Calculated properties

- cubic Si in Fd-3m, Si interstitial at the 90° Shockley partial dislocation, Burgers vector 1/6⟨112⟩, line along ⟨110⟩, glide plane (111), core structure: glide set, with the double-period reconstruction, one defect per 15.4 Å of line: HSE06 on r²SCAN geometries (remark: the same calculation in r2SCAN missed its lab check) dislocation binding energy for a Fermi level 0.09 eV above the valence band maximum, positive if attractive 1.47 eV, dislocation binding energy for a Fermi level 0.97 eV above the valence band maximum, positive if attractive 2.47 eV